Calculated properties

W/o-Hf0.5Zr0.5O2/W stack in short circuit ((001)-oriented Pca2_1 film, (110)-oriented metal), 8-cation-plane ordered-alloy film, bcc W electrodes strained to the film's in-plane lattice, abrupt monodomain model, P referenced to cubic fluorite, P pointing up (bottom to top), one H interstitial between cation planes 6 and 7 counted from the bottom, 1 per 79 Å², charge-neutral supercell, layers numbered from the interface P points away from / r2SCAN+rVV10 (remark: not checked against measurements) / layer-resolved density of states at EF for cation layer 7 0.0086 per eV per cation / layer-resolved density of states at EF for cation layer 8 0.22 per eV per cation
a shorted capacitor of wurtzite AlN (0001) between CoAl(110) electrodes, 8 cation planes thick, CsCl-type CoAl strained to fit the film, abrupt single-domain model, polarized from bottom to top, with one N vacancy in the outermost layer at the top interface, one per 42 Å², neutral cell, planes counted from the interface that the polarization points away from / r2SCAN+rVV10 (remark: not checked against measurements) / layer-resolved density of states at EF for cation layer 7 0.0046 per eV per cation / layer-resolved density of states at EF for cation layer 8 0.017 per eV per cation
TiN/Al0.67Sc0.33N/TiN stack in short circuit ((0001)-oriented wurtzite film, Ti-terminated (111) electrodes), 8 cation planes thick, ordered alloy with zigzag chains of the rarer cation, rock-salt TiN strained to fit the film, abrupt single-domain model, polarized from bottom to top, with one added H atom in the layer of cation plane 4 from the bottom, one per 55 Å², neutral cell, planes counted from the interface that the polarization points away from / r2SCAN+rVV10 (remark: not checked against measurements; the electrode is strained by up to 5.6%) / layer-resolved density of states at EF for cation layer 7 0.0051 per eV per cation / layer-resolved density of states at EF for cation layer 8 0.017 per eV per cation